DFT results

Crystal & Symmetry & Theory & Result \\
\hline
Y$_2$LaGaN & P4/mmm & OFR2 & E$_f$ -1.03 eV atom⁻¹ \\
ordered Hg$_{0.2}$Cd$_{0.8}$Se$_{0.2}$Te$_{0.8}$ & R3m & PET-OMAD-S+D3(BJ) (machine-learned potential) & C$_{44}$ 10.20 GPa; Poisson's ratio from the Hill-averaged bulk and shear moduli 0.383; polycrystalline P-wave velocity 3.122 km/s; S-wave velocity of the polycrystalline material 1.359 km/s; θ$_D$ from elastic constants 144.1 K \\